First-principles data

When Mg_Ga in hexagonal Ga1 I3 O9 (No. 173) is calculated with r2SCAN with HSE06 band edges, the zero-phonon line for electron capture in charge state 0 is 3.58 eV, the lattice relaxation energy for electron capture by the 0 charge state is 1.47 eV, the average phonon energy for electron capture in charge state 0 is 44 meV, the Huang–Rhys factor (lower bound) for electron capture in the 0 charge state is 33.5, the classical NMP barrier (e⁻ capture, initial charge state 0) is 0.76 eV and the emission maximum assuming radiative electron capture by a center of charge 0 is 2.12 eV.